Computed values

* Cd2SnO4 (cadmium tin oxide) (No. 55): vdW-DF2 enthalpy of formation -1.46 eV atom⁻¹
* TiCl4 (titanium chloride) (No. 14): GGA-PBE enthalpy of formation -1.65 eV atom⁻¹